{"formula": "TiRhPt", "sg": "Imm2", "xc": "r2SCAN", "formation energy from the elements [eV per atom]": -0.76}
{"formula": "MoZrHfN3", "sg": "P6_3mc, hexagonal", "xc": "r2SCAN", "computed E_g [eV]": 0.00}
{"formula": "SrPbTeO6", "sg": "P312", "case": "+1.5% shear strain between [0001] and [11-20]", "xc": "PBEsol", "energy relative to the unstrained structure [meV/atom]": 0.381, "shear stress component [GPa]": 0.530}
{"formula": "SnIn2BaO6", "sg": "R3, rhombohedral", "xc": "PBEsol", "frequency of the lowest Γ-point optical mode (negative values denote imaginary frequencies) [cm^-1]": 91.59}